First-principles data

According to r2SCAN, Ba4Nb2O9 in P63/m has a ρ of 5.49 g/cm^3 and a cohesive energy of 6.25 eV/atom.
At the r2SCAN level, NaAg₂CuTe₂ in C2/m shows a G of 8 GPa and a tensile modulus of 22 GPa.
At the r2SCAN+rVV10 level, the (114) surface of Si2BAs in I-42d (remark: may be polar) shows a surface energy σ of 1.74 J/m².
According to r2SCAN, RhPt₇ in Fm3̄m has an incompressibility of 256 GPa.
According to r2SCAN+rVV10, La₃Pt₄Ga₇ in C2/m has a magnetization M of 0.00 μ_B/atom.
According to an estimate of Ce³⁺'s light (r2SCAN+U ΔSCF and a learned potential's force constants, scaled to measurement), CaAl2Se4 in Cccm has an estimated E_em (Ce³⁺, 5d→4f) of 2.95 eV.
According to HSE06, Pb₃V₂O₈ (lead orthovanadate) in P2₁/c has a magnetization M of 0.00 μ_B/atom.
At the r2SCAN level, the (0001) La₂OSeF₂ surface in R3̄m shows a surface energy σ of 0.66 J/m².
At the the study of adsorption in HSE06 (starting from r2SCAN+rVV10's structures) level, the (100) Ag₂CdGeTe₂S₂ surface in C2 shows an E_ads of CO (HSE06) of -0.13 eV.
At the r2SCAN level, SrSc₈In₂₃ in P4/mmm shows a ρ of 6.89 g/cm^3, an E_compound − E_competing phases of 60 meV per atom, a cohesive energy of 3.16 eV/atom and a total density of states (TDOS) at E_F of 0.45 per eV per atom.
According to r2SCAN, the (112̄0) Sr₆CaHf(BO₃)₆ surface in R3̄ (remark: about 1.2 eV more on a face of like energy) has a CBM depth below vacuum (semi-local functional) of -0.91 eV and a semilocal IP of 4.41 eV.
At the r2SCAN level, the (101̄) Li₃YPt₂ surface in C2/m shows a surface energy σ of 0.85 J/m².
According to the study of a defect (r2SCAN+rVV10, against HSE06's band edges), interstitial O in CdGa4Sb4S in R3m has an E_form (mid-gap Fermi level, growth conditions favoring the defect) of 1.88 eV and a midgap interstitial formation energy E_form relative to the elemental phase of -1.42 eV.
According to the study of a defect in HSE06 (with r2SCAN+rVV10's lattice and size correction), a Se-on-Sb antisite in SbAsSe₃ in Pnma has a donor level below the CBM (HSE06) of 0.56 eV, an acceptor transition level of the defect above the valence band maximum (HSE06) of 0.43 eV and a deepest defect energy level above the VBM or below the CBM, whichever is closer (DFT-HSE06) of 0.43 eV.
According to r2SCAN+rVV10, Y₅BiTe₅ in C2/m has a ρ of 6.16 g/cm^3, an E_compound − E_competing phases of 8 meV per atom, a cohesive energy of 4.91 eV/atom and a total density of states (TDOS) at E_F of 0.33 per eV per atom.
According to r2SCAN, La₇Ga₁₆TaO₃₆ in P1 has a magnetization M of 0.00 μ_B/atom.
According to PBEsol, BaSr₃ in Pm3̄m has a magnetization M of 0.00 μ_B/atom.
According to r2SCAN, Ta2Co in I4/mcm has a ρ of 15.23 g/cm^3, an E_compound − E_competing phases of -39 meV per atom, a cohesive energy of 7.06 eV/atom and a total density of states (TDOS) at E_F of 0.80 per eV per atom.
According to r2SCAN+D4, La4Ir2I in R-3m has an incompressibility of 35 GPa.
According to r2SCAN, Ti₄SiN₂ in P6₃/mmc (remark: the magnetic order is undecided) has a maximum local magnetic moment of 0.23 Bohr magnetons, a saturation magnetic polarisation J_s of 0.12 T, an absolute DOS spin polarization at E_F of 15 % and a ferromagnetic stabilization energy relative to the lowest competing magnetic order of 1 meV per magnetic atom.
At the B3LYP level, Ca₃Zr₄V(AsO₄)₈ in Fmm2 shows a mean atomic volume of 12.5 Å3/atom.
According to r2SCAN, a dilute Cu solute in Zr₄AlC₃ in P6₃/mmc has a Cu solution energy E_sol of 0.86 eV, a dissolution energy of copper at saturation of 1.20 eV, a ΔV_rel(Cu) of -1.2 Å3 and an enthalpy of solution at saturation relative to that from the pure element of 0.34 eV.
According to BEEF-vdW, on RPBE's structures, the (01-12) surface of Ga2Ti5N3 in R-3m has a H adsorption energy (BEEF-vdW) of -0.43 eV.
According to the study of adsorption in HSE06+D4 (starting from r2SCAN's structures), the (100) zircon lutetium orthovanadate surface (slab: large) has an energy of adsorption of H₂O from the D4-corrected HSE06 hybrid functional of -0.92 eV.
According to r2SCAN+rVV10, Si₃AsTe₆ in P2₁/m has a ρ of 5.48 g/cm^3, an E_compound − E_competing phases of 161 meV per atom, a cohesive energy of 3.17 eV/atom and a total density of states (TDOS) at E_F of 0.34 per eV per atom.
According to r2SCAN+rVV10, GeTe₃ in Pmm2 has a ρ of 6.29 g/cm^3, an E_compound − E_competing phases of 93 meV per atom, a cohesive energy of 2.83 eV/atom and a total density of states (TDOS) at E_F of 0.35 per eV per atom.
At the HSE06 level, CrSn₂₄Ge₇Te₃₂ in R3m shows a theoretical band-gap energy of 0.00 eV.
According to r2SCAN+rVV10, Li₃Sc₅Te₈ in R3̄m has a ρ of 5.20 g/cm^3, an E_compound − E_competing phases of 15 meV per atom, a cohesive energy of 4.25 eV/atom and a total density of states (TDOS) at E_F of 0.34 per eV per atom.
According to r2SCAN, Mo₂RuP in C2/m has a mean atomic volume of 14.0 Å3/atom.
At the vdW-DF-cx level, Bi₂Sn₂S₅ in P3̄m1 shows a ρ of 6.04 g/cm^3 and an E_compound − E_competing phases of 34 meV per atom.
At the r2SCAN level, the (011) B31 nickel monosilicide surface (remark: on (011), next to Si) shows a r2SCAN final-state (FS) energy of H₂O split into neighbouring adsorbates of -2.10 eV.
According to r2SCAN, the (116) BaPd₂Sb₂ surface in I4/mmm has an electron work function of 3.59 eV.